First-principles data

| Formula | Space group | Case | Theory | Result |
|---|---|---|---|---|
| (100)-oriented YPdGe surface | No. 44 | YPdGe termination above YPdGe | DFT-r2SCAN | Δz of surface Y (positive away from the slab center) -0.14 Å |
| fersmite (CaNb₂O₆) | - | (110) surface, O termination above O and Nb | DFT-r2SCAN | Δz of surface O (positive away from the slab center) 0.08 Å |
| Hf3TaC4 | R-3m | (01-12) surface, ending in half a plane of C over half a plane of Hf, half a plane of C and HfTa | DFT-r2SCAN | Δz of surface C (positive away from the slab center) -0.22 Å |
| FePd2 | I4/mmm | (101) surface, ending in half a plane of Fe over Pd | DFT-r2SCAN | Δz of surface Fe (positive away from the slab center) -0.27 Å |
| C12H12CdN12 | P-1 | (110) surface, ending in H over H and N | r2SCAN+rVV10 | Δz of surface H (positive away from the slab center) 0.13 Å |
| Y4GeS3 | I4/mmm | (100) surface, ending in Y4GeS3 over Y4GeS3 | DFT-r2SCAN | Δz of surface Y (positive away from the slab center) -0.15 Å; Δz of surface Ge (positive away from the slab center) 0.26 Å; Δz of surface S (positive away from the slab center) 0.04 Å |
| (001)-oriented (NH₄)₂PaF₇ surface | No. 14 | half a layer of H termination above H | r2SCAN+rVV10 | Δz of surface H (positive away from the slab center) -0.12 Å |
| (011)-oriented CuAuF₅ surface | No. 2 | F termination above F and CuAuF | DFT-r2SCAN | Δz of surface F (positive away from the slab center) -0.03 Å |